Calculated properties

Q: What does PBEsol on r2SCAN+rVV10 geometries give for an unsupported 5-cation-layer Hf0.5Zr0.5O2 (-111) slab cleaved from the monoclinic P21/c phase (Hf planes alternating with Zr planes, H2O coverage: 5 per 44 Å² cell on each face) (remark: not checked against measurements; some molecules are loosely bound and turn easily; sensitive to the arrangement of H)?
A: The magnitude of the difference between its faces' vacuum levels is 0.18 eV.

Task: estimate the r²SCAN result for an O atom (bonded to 3 Zn; 3.09 Å from the defect) at an O vacancy holding one H (charge +1; as H on metal; the missing O was bonded to 1 Ga and 3 Zn; nearest metals Zn at 1.8 Å, Zn at 1.8 Å, Zn at 2.7 Å, Zn at 2.9 Å and Ga at 2.9 Å) in amorphous oxide with a metal composition of In:Ga:Zn = 1:3:6 (remark: such values missed their lab check; a learned potential made the glass; includes a lasting rearrangement of the glass).
Answer: quadrupole coupling C_Q of ¹⁷O 5.46 MHz and field-gradient asymmetry η 0.28

Task: estimate the PBEsol ΔSCF on r2SCAN+rVV10 geometries result for a surface Co atom (bonded to 9 Co, and to 2 C of the adsorbate; 0.2 Å above the adsorbate-free surface's top heavy atom; one of 2 alike) beside intact adsorbed RuCp2 on bare Co(0001) surface (surface coverage 1.19 nm⁻²) (remark: its lab check passed, but had no case like this; partly dissociated, with a bond stretched by over 18%; its calibration, in a metal, may not carry over; at best metastable, as a reacted form is lower; about the mean of a spin-split line).
Answer: core-level Co 2p3/2 binding energy (from the Fermi level, calibrated to one measured line) 778.20 eV

Q: What does RPBE//rev-vdW-DF2 give for SiH2I2(ads) → SiHI2(ads) + H(ads) on Me-amd-precovered (3.2 nm⁻²) Co/Si-terminated CoSi(100) (1.56 nm² cell, Me-amd: N,N'-dimethylacetamidinate) (remark: it may split as it lands; the layer has a lower arrangement that the search missed; the barrier may be too low, as DFT didn't follow the whole path; the reactant is unbound in this method, so this means little)?
A: The activation barrier from the adsorbed reactant is 2.13 eV.

Task: estimate the rev-vdW-DF2 result for the band of the torsion of BH2 bonded to Si (one mode per cell) at the reacting site after the step BH3(g) → BH2* + H* (at the two atoms of one dimer (bare Si and bare Si)) on clean Si0.5Ge0.5(001)(2×1) (2.5 nm² surface cell) (remark: not checked against measurements; the product may have lower forms).
Answer: infrared intensity (per cell, field normal to the surface) 0.0 km/mol

Task: estimate the G0W0@ωB97X-D3(BJ)//ωB97X-D3(BJ) result for gaseous Ru(allyl)I (name: (allyl)iodoruthenium) (remark: not checked against measurements).
Answer: binding energy of occupied level 7 (counted from the highest, with levels of like energy grouped) 9.5 eV, binding energy of occupied level 8 (counted from the highest, with levels of like energy grouped) 9.7 eV, binding energy of occupied level 9 (counted from the highest, with levels of like energy grouped) 10.1 eV, binding energy of occupied level 10 (counted from the highest, with levels of like energy grouped) 10.3 eV, binding energy of occupied level 11 (counted from the highest, with levels of like energy grouped) 10.4 eV and binding energy of occupied level 12 (counted from the highest, with levels of like energy grouped) 10.6 eV

Q: What does RPBE//r2SCAN+rVV10 give for the reaction HBr(g) → HBr(surface, split or whole) on MgO(100) (initially clean) + 2.8 HBr(ads) per nm² (1.41 nm² supercell) (remark: not checked against measurements; a rebuilt layer, which a real surface needn't reach)?
A: The mean reaction energy (from 0.7 per nm² up to this coverage) is -0.88 eV.

Q: What does HSE give for Pd replacing Ge (Pd_Ge) in argutite (GeO2) (charge -1, spin 1/2, about C2h symmetry, nucleus: O with 2 Ge at 1.84 to 1.87 Å and 1 Pd at 1.97 Å, 1.97 Å from the atom with the most spin, mean of 2 alike)?
A: The isotropic ¹⁷O hyperfine coupling a is -16.1 MHz, the axial ¹⁷O hyperfine coupling b (A∥ = a + 2b) is -2.47 MHz, the quadrupole coupling eQVzz/h of ¹⁷O is 9.06 MHz, the field-gradient asymmetry η is 0.17, the net spin on the atom (in its Voronoi cell) is 0.009 electrons and the net s spin on the atom (in its PAW sphere) is 0.002 electrons.